LDA predicts that InBN2 in Pmn21 has a hole conductivity effective mass (directional harmonic mean) of 0.735 m0.